DFT results

r2SCAN gives Nb₆PtAl in Pm3̄ an elastic tensor component C11 of 347 GPa, an elastic tensor component C12 of 115 GPa and an elastic tensor component C44 of 69.3 GPa. r2SCAN predicts that Th2ZrB6C3 in P6/mmm has a zz component of the C electric-field-gradient tensor in its principal axis system of 1.75 ×10²¹ V/m² and an asymmetry parameter of the electric field gradient at C of 0.84. r2SCAN gives YCuIn₂ in I4/mmm a n(Y 4d) per atom summed over filled states of 2.4, a centroid of the occupied Y 4d PDOS (E_F = 0) of -2.35 eV, a n(Cu 3d) per atom summed over filled states of 9.7, a centroid of the occupied Cu 3d PDOS (E_F = 0) of -3.24 eV, a n(In 5s) per atom summed over filled states of 1.1 and a centroid of the occupied In 5s PDOS (E_F = 0) of -5.69 eV. r2SCAN predicts that Zr2TiNi4As4 in Pm has a mean Bader basin volume V_Bader of Zr of 13.5 Å3, a mean Bader basin volume V_Bader of Ti of 10.6 Å3, a mean Bader basin volume V_Bader of Ni of 13.0 Å3 and a mean Bader basin volume V_Bader of As of 20.6 Å3. r2SCAN+rVV10 gives KHg₂InS₄ in I222 an energy separation ΔE to the next valence band of 0.10 eV. r2SCAN predicts that MnPd₆Pt in Fm3̄m has a zz component of the Mn electric-field-gradient tensor in its principal axis system of 0.00 ×10²¹ V/m², a zz component of the Pd electric-field-gradient tensor in its principal axis system of 2.64 ×10²¹ V/m², an asymmetry parameter of the electric field gradient at Pd of 0.00, a magnitude of the Pd quadrupole coupling constant of 42.2 MHz, a position of the highest-frequency peak in the palladium NQR spectrum of 12.6 MHz and a zz component of the Pt electric-field-gradient tensor in its principal axis system of 0.00 ×10²¹ V/m². r2SCAN+rVV10 gives CsSnI₂Br perovskite in P4/mmm an occupied I 5p band center relative to the valence band maximum of -3.36 eV, a n(Br 4p) per atom summed over filled states of 5.5 and an occupied Br 4p band center relative to the valence band maximum of -3.76 eV. r2SCAN gives FeCo₂Al₄ in I4/mmm a shear modulus of elasticity of 102 GPa, an elastic modulus (E) of 244 GPa, a Poisson's ratio of 0.19, a density of 5.12 g/cc, a modulus of hydrostatic compression of 133 GPa and a universal elastic anisotropy index of 0.13. r2SCAN gives TiAlSb in I4/mmm an average interband ε₂ between 800 and 2500 nm of 21. HSE06 gives Ba₂ZnNbO₆ in Fm3̄m a computed energy gap of 0.00 eV. r2SCAN gives BaCe₂FeS₅ in I4/mcm a n(Ba 5p) per atom summed over filled states of 6.0, an occupied Ba 5p band center relative to the valence band maximum of -13.54 eV, a n(Ce 5d) per atom summed over filled states of 1.8, a n(Ce 4f) per atom summed over filled states of 1.2, an occupied Ce 4f band center relative to the valence band maximum of -0.38 eV and a n(Fe 3d) per atom summed over filled states of 6.4. r2SCAN+rVV10 predicts that SbCl2F5 in P-1 has a magnitude of the Cl quadrupole coupling constant of 111 MHz and a position of the highest-frequency peak in the chlorine NQR spectrum of 55.3 MHz. r2SCAN gives La₅Au₄Ga in P4/mmm an Im ε_inter at ħω = 3 eV of 5.7 and an Im ε_inter at ħω = 5 eV of 8.3. r2SCAN+U+rVV10 predicts that Cs₃CdMn₂Cl₉ in P3̄m1 has a m_e* of 0.38 m₀. r2SCAN gives Sr₂Ag₃In₄Ga in P4̄m2 a strontium 4d density of states at the Fermi energy per eV per strontium atom of 0.47, a silver 4d density of states at the Fermi energy per eV per silver atom of 0.060, an indium 5s density of states at the Fermi energy per eV per indium atom of 0.049, an indium 5p density of states at the Fermi energy per eV per indium atom of 0.53, a gallium 4s density of states at the Fermi energy per eV per gallium atom of 0.044 and a gallium 4p density of states at the Fermi energy per eV per gallium atom of 0.33. r2SCAN predicts that CoPtCu in P4/nmm has a magnetic moment at the Co site of 2.10 μB and a magnetic moment at the Pt site of 0.21 μB. r2SCAN predicts that the 237Np Mössbauer spectrum of NpZr2F11 in Ibam has a δ(Np) relative to NpAl₂ of 38 mm/s. r2SCAN gives Y₄N₂Te₂S in C2/m an elastic tensor component C44 of 3.0 GPa, an elastic tensor component C55 of 22.0 GPa, an elastic tensor component C66 of 51.8 GPa, an elastic tensor component C15 of -12.2 GPa, an elastic tensor component C25 of -14.9 GPa and an elastic tensor component C35 of -5.5 GPa. r2SCAN+rVV10 gives CsLaMgI₆ in P312 an energy separation ΔE to the next valence band of 0.00 eV. r2SCAN shifted to the HSE06 gap gives antiperovskite Ca₃PN in Pnma a real part of the refractive index for E ∥ a at 589 nm of 2.84, a refractive index at 589 nm for light polarized along b of 2.82 and a n_c(589 nm) of 2.77. r2SCAN+rVV10 gives Ba₄U₃S₁₀ in I4/mmm an E_form of -2.07 eV per atom. r2SCAN+rVV10 gives CH₅BN₂S in Pnma a closest H–N contact distance of 1.02 angstrom, a closest C–N contact distance of 1.17 angstrom, a closest H–B contact distance of 1.21 angstrom and a closest C–S contact distance of 1.61 angstrom. r2SCAN+rVV10 predicts that K2Ag2SnTe4 in Fmm2 has a n(K 3p) per atom summed over filled states of 6.0, an occupied K 3p band center relative to the valence band maximum of -14.35 eV, a n(Ag 4d) per atom summed over filled states of 9.9, an occupied Ag 4d band center relative to the valence band maximum of -4.05 eV, a n(Sn 5s) per atom summed over filled states of 1.4 and an occupied Sn 5s band center relative to the valence band maximum of -8.10 eV. r2SCAN gives α-Gd₂NCl₃ a mean Bader basin volume V_Bader of Gd of 16.6 Å3, a mean Bader basin volume V_Bader of N of 16.2 Å3 and a mean Bader basin volume V_Bader of Cl of 28.6 Å3.